Computed values

Crystal; System; Functional; Remark; Zero-point vibrational correction to E_a for diffusion [eV]
one additional F atom incorporated in an amorphous Ti42C17N41 matrix; averaged over the simulated samples; r²SCAN; "not checked against measurements; a site's energy may be too low, if the glass itself settled; a cell of the glass isn't fully settled; the settled glass's own saddles weren't calculated, which makes the barrier unsure; a most stable site has a host atom moved to another place, and a lower one may have been missed; the glass itself settled at a site, which makes this unsure; a learned potential made the glass"; -0.01